formula; symmetry; functional; elastic constant (C44) [GPa]; elastic constant (C55) [GPa]; elastic constant (C66) [GPa]
orthorhombic N4 P2 Sn1; Cmm2, No. 35; DFT-r2SCAN; 79.6; 85.4; 53.4